Compound, System, Theory, Remark, Reaction energy (each species adsorbed separately) [eV]
reaction Ni(tmeda)Cl2* → Ni(CH3N(CH3)CH2CHN(CH3)CH3)Cl2* + H* on Al/Ni-terminated NiAl(110), tmeda: tetramethylethylenediamine, r2SCAN+rVV10//rev-vdW-DF2, "this method puts whole depositions too far uphill; may be bound too weakly, as this method favours another spin", -0.16